First-principles data

[DFT (PBEsol)] Hf2Ta3(110) slab (space group C2/m, monoclinic), t_film = 8.8 Å: N(E) within ~0.2 eV of E_F = 1.319 states/eV per atom
[DFT (PBEsol)] RuNi2Al3 (space group P2/m): V/N = 12.3 Å³/atom
[DFT-LDA] Ni6Al2In7 (space group R3, rhombohedral) (remark: doubtful: it includes the strain energy of another functional's geometry): enthalpy of formation = -0.22 eV/atom
[DFT-LDA] Al2SeS (space group R3m, rhombohedral), sheet, 4 ML (remark: doubtful): ionization energy = 5.70 eV
[vdW-DF] InGa2P2As (space group Cm), (010) surface, 4.0 Å film: computed minimum direct band gap = 2.043 eV
[DFT (PBE)] GeSi5 (space group Imm2, orthorhombic) (remark: doubtful): ⟨ε_∞⟩ = 13.64, long-wavelength index of refraction (isotropic average) = 3.693
[r2SCAN meta-GGA] monoclinic Nb6C5 (space group C2/m), O substituting for C (site 3 of 3), 20% O: N(E) within ~0.4 eV of E_F = 0.424 states/eV per atom
[DFT (PBE)] CdAgZn2 (space group Fm-3m, cubic) (remark: doubtful: it includes the strain energy of another functional's geometry): excess enthalpy over a mechanical mixture of Pm-3m AgZn and Pm-3m CdZn = 3.191 meV/atom
[PET-OMat-S (machine-learned potential)] AgCu (space group P3m1): bulk modulus = 108 GPa
[DFT (PBEsol)] costibite cobalt antimony sulfide(100) slab, t_film = 8.9 Å: γ_surf = 1.28 J m⁻²
[r2SCAN meta-GGA] TiSi5C6 (space group P3m1, trigonal), nitrogen incorporated on the carbon sublattice (N_{C}) (site 6 of 6), N doping level: 16.7% (remark: doubtful: the moment doesn't fit the electron count, so bands are partly filled on this k-mesh): cell spin magnetic moment = 0.620 Bohr magnetons, largest single-site spin moment (m_max) = 0.282 Bohr magnetons
[MACE-MPA-0 (machine-learned potential)] NbMoN2 (space group P63/mmc, hexagonal): single-crystal elastic constant C44 = 161.6 GPa
[DFT (PBEsol)] dicesium trisulfide(100) slab (space group Cmc21, orthorhombic), t_film = 7.6 Å: γ_surf = 0.18 J m⁻²
[DFT (PBEsol)] RhCo2Ni2 (space group Immm): N(E) within ~0.4 eV of E_F = 1.290 states/eV per atom, spin polarization around the Fermi energy = -42.26 %, largest single-site spin moment (m_max) = 1.705 Bohr magnetons, excess enthalpy over a mechanical mixture of Immm RhCo4 and Immm RhNi4 = -5.939 meV/atom
[WC] GeSi2N4 (space group Pm, monoclinic), carbon incorporated on the nitrogen sublattice (C_{N}) (site 3 of 8), C doping level: 6.25%: cell spin magnetic moment = 1 Bohr magnetons, largest single-site spin moment (m_max) = 0.688 Bohr magnetons
[DFT (PBEsol)] ZrSi2-type hafnium disilicide, neutral silicon-site vacancy (V_{Si}) (next to 4 Hf and 4 Si), 30 atoms/cell: N(E) within ~0.4 eV of E_F = 0.250 states/eV per atom
[DFT (PBEsol)] Co3Ge2 (space group P-6m2), (11-20) surface, 5.8 Å film: vacuum work function = 4.89 eV
[DFT (PBE)] MnFeTa2O8 (space group Cm, monoclinic) (remark: doubtful): N(E) within ~0.4 eV of E_F = 0.262 states/eV per atom, spin polarization around the Fermi energy = -22.49 %
[MACE-MPA-0 (machine-learned potential)] In2GaAl3N6 (space group Cm, monoclinic): bulk modulus = 159 GPa
[DFT (PBEsol)] WMoSi4 (space group C2/m), (100) surface, 11.7 Å film (remark: doubtful: it includes the strain energy of another functional's geometry): γ_surf = 2.77 J m⁻²
[DFT-LDA] orthorhombic TiNiSi(001) slab, t_film = 13.9 Å: vacuum work function = 3.98 eV
[HSE06@PBE] pyrite-type zinc diselenide(110) slab, t_film = 9.0 Å: ionization energy = 5.80 eV
[DFT (PBEsol)] AlGa2P3 (space group I-4m2, tetragonal), neutral phosphorus-site vacancy (V_{P}) (next to 2 Al and 2 Ga), 30 atoms per supercell, pure elements as reference: formation energy E_f = 3.78 eV
[HSE06@PBE] Ge2N2O(110) slab (space group Imm2, orthorhombic), t_film = 5.9 Å: computed minimum direct band gap = 2.966 eV
[PBE0@PBE] arsenic triselenide (space group C2/m, monoclinic), sheet, 2 ML: computed bandgap = 1.80 eV [lab value: bulk As2Se3 (amorphous): optical gap 1.8 eV (300 K, optical absorption)]
[DFT (PBE)] Sc3Hf2ZrFeTe2 (space group Amm2, orthorhombic): average distance d_avg from Hf to the 2 nearest atoms = 2.571 angstrom
[r2SCAN meta-GGA] Au4NI(100) slab (space group I-4m2, tetragonal), t_film = 14.4 Å: vacuum work function = 4.29 eV
[PET-OMat-S (machine-learned potential)] Hf2ZrMoSe4Te4, sheet: mixing energy relative to isostructural HfZrSe2Te2 and HfMoSe2Te2 sheets = 7.172 meV/atom
[DFT (PBE)] ilmenite-type LiNbO3 (space group R-3), (10-11) surface, 17.3 Å film: average distance from each atom to its closest neighbor = 1.916 angstrom, vertical distance between the film's topmost and bottommost nuclei = 16.67 angstrom, minimum nearest-neighbour distance = 1.769 angstrom
[PET-OMAD-S (machine-learned potential)] Pb3S2Se (space group Immm, orthorhombic) (remark: without LO-TO splitting): ω_max(Γ) = 192 1/cm
[PET-OMat-S (machine-learned potential)] MnCoFe3Ni3 (space group P-4m2): bulk modulus = 98 GPa
[r2SCAN+rVV10] Te5Se (space group C2, monoclinic): V/N = 33.0 Å³/atom